Density, by material and method

### tetragonal GdC2
| source | value | notes |
|---|---|---|
| DFT (PBEsol) | 7.188 g/cm³ | calculated |
| r2SCAN meta-GGA | 6.93 g/cm³ | calculated |
| measured | 6.939 g/cm³ | X-ray |

### TaF5 (C2/m)
| source | value | notes |
|---|---|---|
| r2SCAN+rVV10 | 5.77 g/cm³ | calculated |
| measured | 4.981 g/cm³ | - |
| measured | 5 g/cm³ | - |
| measured | 5.1 g/cm³ | monoclinic |

### AlSeCl (P21/m)
| source | value | notes |
|---|---|---|
| r2SCAN+rVV10 | 2.98 g/cm³ | calculated |
| measured | 2.43 g/cm³ | monoclinic |

### SiI4 (Pa-3)
| source | value | notes |
|---|---|---|
| r2SCAN meta-GGA | 3.82 g/cm³ | calculated |
| measured | 4198 kg/m³, or 4.198 g/cm³ | 298 K |

### Sr2N (R-3m)
| source | value | notes |
|---|---|---|
| PBE+D3(BJ) | 3.656 g/cm³ | calculated |
| DFT (PBEsol) | 3.652 g/cm³ | calculated |
| r2SCAN+D3(BJ) | 3.584 g/cm³ | calculated |
| DFT (PBE) | 3.509 g/cm³ | calculated |
| r2SCAN meta-GGA | 3.52 g/cm³ | calculated |
| measured | 3.547 g/cm³ | X-ray |

### 5H-BaIrO3
| source | value | notes |
|---|---|---|
| r2SCAN meta-GGA | 9.07 g/cm³ | calculated |
| measured | 9.08 g/cm³ | 5H, crystallographic density |

### CaZn (Cmcm)
| source | value | notes |
|---|---|---|
| DFT (PBE) | 3.29 g/cm³ | calculated |
| DFT (PBEsol) | 3.47 g/cm³ | calculated |
| r2SCAN meta-GGA | 3.35 g/cm³ | calculated |
| r2SCAN+rVV10 | 3.4 g/cm³ | calculated |
| measured | 3.23 g/cm³ | CrB type, X-ray density, X-ray diffraction |

### SrMoO3 (Pm-3m)
| source | value | notes |
|---|---|---|
| DFT-LDA | 6.4 g/cm³ | calculated |
| measured | 6.12 g/cm³ | perovskite, from unit-cell volume |
| measured | 6.127 g/cm³ | cubic perovskite, theoretical density |

### cattiite (Mg3(PO4)2·22H2O)
| source | value | notes |
|---|---|---|
| r2SCAN+rVV10 | 1.72 g/cm³ | calculated |
| measured | 1640 kg/m³, or 1.64 g/cm³ | 288 K |

### Cu2CdGeSe4 (I-42m)
| source | value | notes |
|---|---|---|
| DFT (PBE) | 5.451 g/cm³ | calculated |
| measured | 5.45 g/cm³ | α, stannite type |
| measured | 5.707 g/cm³ | stannite, 300 K, X-ray |

### NbRhSn (F-43m)
| source | value | notes |
|---|---|---|
| r2SCANh | 9 g/cm³ | calculated |
| r2SCAN meta-GGA | 8.91 g/cm³ | calculated |
| r2SCAN+rVV10 | 8.97 g/cm³ | calculated |
| DFT (PBE) | 8.77 g/cm³ | calculated |
| measured | 9.06 g/cm³ | AgAsMg type, powder, X-ray density |

### BiCu3O2(SeO3)2Cl (Pmmn)
| source | value | notes |
|---|---|---|
| r2SCAN+U+rVV10 | 5.48 g/cm³ | calculated |
| r2SCAN+rVV10 | 5.5 g/cm³ | calculated |
| measured | 5.42 g/cm³ | francisite, calculated from X-ray cell |

### Dy3CuGeSe7 (P63)
| source | value | notes |
|---|---|---|
| r2SCAN meta-GGA | 6.98 g/cm³ | calculated |
| measured | 7.118 g/cm³ | hexagonal, single crystal, calculated from X-ray cell |

### La2Ni7 (P63/mmc)
| source | value | notes |
|---|---|---|
| r2SCAN meta-GGA | 8.66 g/cm³ | calculated |
| measured | 8.345 g/cm³ | Ce2Ni7 type, single crystal, 293 K, X-ray density, single-crystal X-ray diffraction |
| measured | 8.36 g/cm³ | Ce2Ni7 type, X-ray density, X-ray powder diffraction |

### Th3P4 (I-43d)
| source | value | notes |
|---|---|---|
| r2SCAN meta-GGA | 8.35 g/cm³ | calculated |
| r2SCAN+rVV10 | 8.41 g/cm³ | calculated |
| HSE06 hybrid DFT | 8.49 g/cm³ | calculated |
| measured | 8.44 g/cm³ | cubic, 298 K |
| measured | 8.59 g/cm³ | X-ray |
| measured | 8.506 g/cm³ | X-ray |
| measured | 8.56 g/cm³ | - |

### cubic struvite analogue CsMgAsO4·6H2O
| source | value | notes |
|---|---|---|
| r2SCAN meta-GGA | 2.55 g/cm³ | calculated |
| r2SCAN+rVV10 | 2.59 g/cm³ | calculated |
| measured | 2.54 g/cm³ | 291.35 K |